Computed values

When Ta₂MnFe₃ [P6₃/mmc] is calculated with r2SCAN meta-GGA, the average QTAIM charge of Ta is 0.78 e, the average QTAIM charge of Mn is -0.17 e and the average QTAIM charge of Fe is -0.47 e.
We ran r2SCAN meta-GGA on Au₇Zn₂Al [P3m1] and found that its average QTAIM charge of Au is -0.47 e, its average QTAIM charge of Zn is 0.66 e and its average QTAIM charge of Al is 2.00 e.
We ran r2SCAN meta-GGA on Sr₃CaBi₂O₉ [P1̄] and found that its average QTAIM charge of Sr is 1.63 e, its average QTAIM charge of Ca is 1.57 e, its average QTAIM charge of Bi is 2.56 e and its average QTAIM charge of O is -1.29 e.
We ran r2SCAN meta-GGA on GdScO2 [R-3m] and found that its average QTAIM charge of Gd is 2.10 e, its average QTAIM charge of Sc is 0.82 e and its average QTAIM charge of O is -1.46 e.
When LaScNi₂ [R3̄m] is calculated with r2SCAN meta-GGA, the average QTAIM charge of La is 1.24 e, the average QTAIM charge of Sc is 1.34 e and the average QTAIM charge of Ni is -1.29 e.
When Sc₃RuB₇ [Cmcm] is calculated with r2SCAN meta-GGA, the average QTAIM charge of Sc is 1.61 e, the average QTAIM charge of Ru is -0.02 e and the average QTAIM charge of B is -0.69 e.
When C₆H₆BBrO₂ [P1̄] is calculated with r²SCAN+rVV10, the average QTAIM charge of C is -0.14 e, the average QTAIM charge of H is 0.26 e, the average QTAIM charge of B is 2.30 e, the average QTAIM charge of O is -1.45 e and the average QTAIM charge of Br is -0.10 e.
We ran r2SCAN meta-GGA on RbNaIn4 [P6/mmm] and found that its average QTAIM charge of Rb is 0.73 e, its average QTAIM charge of Na is 0.82 e and its average QTAIM charge of In is -0.39 e.